DFT results

formula	symmetry	theory	net magnetic moment μ [μB per atom]
CsPt3Pb3Bi	#166	r2SCAN	0.00
MgZr2N3	#139	r2SCAN	0.00